Simulation summary

## the gas-phase dissociative ionization e⁻ + Ru(cod)(CO)2 → Ru(CO)2⁺ + cod + 2 e⁻, cod: 1,5-cyclooctadiene
r2SCAN-D4//ωB97X-D3(BJ) results
remark: not checked against measurements
0 K thermochemical threshold energy: 10.49 eV